Simulation summary

DFT (PBEsol) gives LuGaO3 [Cm] (remark: doubtful) a harmonic average of the effective mass of holes over crystal directions of 4.929 m0.